Simulation summary

## MoOF$_3$ [Cm]
r²SCAN+U+rVV10 results
incompressibility: 57 GPa